DFT results

Q: What does HSE06 + Boltzmann transport with a constant mean free path give for LaMg3 [Fm-3m] (r2SCAN structure) (remark: not checked against measurements)?
A: The transverse orbital magnetoresistance Δρ/ρ at Bλ = 100 T nm (averaged over three axes) is 0.44 %, the transverse orbital magnetoresistance Δρ/ρ at Bλ = 1000 T nm (averaged over three axes) is 21 %, the orbital contribution to the longitudinal magnetoresistance at Bλ = 100 T nm, averaged over x, y and z is 0.49 % and the orbital contribution to the longitudinal magnetoresistance at Bλ = 1000 T nm, averaged over x, y and z is 24 %.

Task: estimate the DD-r2SCAN result for La on Hf's site next to interstitial H in monoclinic HfO2 [P21/c] (net spin 2 μB at charge +2 and 1 μB at charge +1) (remark: the same atoms are lower as another defect; the host also self-traps holes; from an extrapolated curve; such barriers missed their lab check, and real ones can be far lower).
Answer: classical hole trapping barrier from configuration-coordinate potential energy curves, defect charge +1 before capture 0.04 eV and Marcus barrier height for hole trapping at the defect with charge +1 0.05 eV

Q: What does PBE0-D3(BJ) give for gaseous Co(CO)2(NO)(SMe2)?
A: The R(Co-C), central atom-ligand is 1.791 Å, the R(Co-N), central atom-ligand is 1.671 Å, the R(Co-S), central atom-ligand is 2.281 Å, the central Co atomic charge from intrinsic atomic orbitals is 0.65 e and the Q_Bader of the central Co is 0.70 e.

Task: estimate the r2SCAN+rVV10 result for a rearranged form of α-cristobalite SiO2(101) with NH2, after replacing 2.5 NH2 per nm² by Cl (in-plane supercell area: 1.63 nm2) (remark: from a provisional projection; the surface is metastable, as it has a lower form).
Answer: average ICOHP of the Cl-Si bonds for added Cl coordinated to 1 Si -7.97 eV and mean ICOBI per Cl–Si bond, added Cl with 1 Si neighbors 0.88

Q: What does LAK give for Ni3P-type Ta3Ge (structure optimized with r2SCAN)?
A: The a-axis ρ₀λ figure of merit in the constant-mean-free-path approximation is 31.4 ×10⁻¹⁶ Ω m², the resistivity–mean free path product for transport along c, constant-λ approximation is 39.2 ×10⁻¹⁶ Ω m² and the ρλ product (constant mean free path, from the direction-averaged conductivity) is 33.6 ×10⁻¹⁶ Ω m².

Q: What does RPBE give for N/Co(0001) at 0.25 ML coverage (remark: the added element's arrangement is assumed)?
A: The workfunction is 5.30 eV.

Task: estimate the r²SCAN result for a B dopant on a Sn site in rutile tin dioxide [P42/mnm].
Answer: nearest-neighbour B–O distance, charge state -1 1.41 Å and boron displacement from the lattice site in the -1 charge state 1.12 Å

Task: estimate the PBE0-D3(BJ) result for gaseous Mo(OH)4.
Answer: dipole moment μ 2.31 D, HOMO level -5.82 eV, computed HOMO/LUMO gap, ΔE_H-L 4.33 eV, zero point energy 139.0 kJ/mol, S°_298 383 J/(mol K) and calculated harmonic wavenumber of the strongest IR absorption band 690 1/cm